Task: estimate the r²SCAN result for Cu3Pt2Fe2 (space group C2/m).
Answer: volume per atom 13.0 Å³ per atom

Task: estimate the r²SCAN result for Pt6Pd5Sb (space group Immm).
Answer: volume per atom 15.5 Å³ per atom

Task: estimate the r²SCAN result for Pt3RhNiW (space group Cmcm).
Answer: volume per atom 14.4 Å³ per atom

Task: estimate the r²SCAN result for La3Ir4Zn7 (space group C2/m).
Answer: volume per atom 18.8 Å³ per atom